Calculated properties

CaGa2Ir2 [No. 127]
functional: optB88-vdW
density of states within about 0.2 eV of the Fermi level: 0.286 states/eV per atom

C2Si3 [Imma], at 4.5 GPa
functional: HSE06
remark: doubtful
density of states within about 0.2 eV of the Fermi level: 0.104 states/eV per atom

S2SeTeTi2 [No. 6]
functional: OFR2
density of states within about 0.2 eV of the Fermi level: 0.598 states/eV per atom

Cu4P3Sr [No. 123]
functional: BLYP
density of states within about 0.2 eV of the Fermi level: 0.315 states/eV per atom

copper germanide [No. 221]
functional: GGA-PBEsol
density of states within about 0.2 eV of the Fermi level: 0.310 states/eV per atom
mean Fermi velocity: 9.819 10⁵ m/s

GeIrPtSi [No. 6], -1.5% biaxial strain in the (010) plane
functional: GGA-PBEsol
density of states within about 0.2 eV of the Fermi level: 0.156 states/eV per atom
energy relative to the unstrained cell: 7.208 meV/atom
mean in-plane stress, positive in tension: -5.124 GPa

Al4Hf2Zr [No. 139], on the lattice of ZrTa2Al4
functional: SG4
density of states within about 0.2 eV of the Fermi level: 0.607 states/eV per atom

Co2Cu3Zr3 [No. 189]
functional: GGA-PBEsol
density of states within about 0.2 eV of the Fermi level: 0.951 states/eV per atom

Al4NiPt2Ru [No. 65]
functional: r²SCAN
density of states within about 0.2 eV of the Fermi level: 0.317 states/eV per atom

V3Cr2C2N3 [R3m]
functional: LDA
density of states within about 0.2 eV of the Fermi level: 0.827 states/eV per atom
spin polarisation near the Fermi level: 28.27 %
largest spin moment on one atom: 2.243 μB

Ag2AuCoIn2 [No. 156], on the lattice of CoAg2CuIn2
functional: MS-PBEl
density of states within about 0.2 eV of the Fermi level: 0.281 states/eV per atom
spin polarisation near the Fermi level: -17.66 %
largest spin moment on one atom: 1.813 μB

Cu6TiY [No. 25]
functional: r2SCAN+SOC
density of states within about 0.2 eV of the Fermi level: 0.598 states/eV per atom